formula & space group & method & result \\
\hline
K2BO2(OH) & Pnma & DFT-r2SCAN & electron effective mass m$_n$* (density of states) 0.55 m0; N$_c$ at room temperature 1e+19 cm^-3; E$_{CB2}$ − E$_{CB1}$ 0.93 eV; m$_h$ 5.7 m0; hole DOS effective mass 12 m0; effective density of states in the valence band at room temperature 9.8e+20 cm^-3 \\
ScRh$_4$ZnGa$_2$ & P4/mmm & DFT-r2SCAN & real permittivity ε′ at 633 nm 7.1; imaginary dielectric function ε$_2$(633 nm) 18 \\